DFT results

Crystal  Space group  Case  Theory  Remark  Cell spin magnetic moment [μ_B]  Maximum spin magnetic moment on a single atom [μ_B]
BiScO3  #148  neutral vacancy on the scandium sublattice, cell size N_atoms = 30  DFT-PBEsol  doubtful  0.440  0.070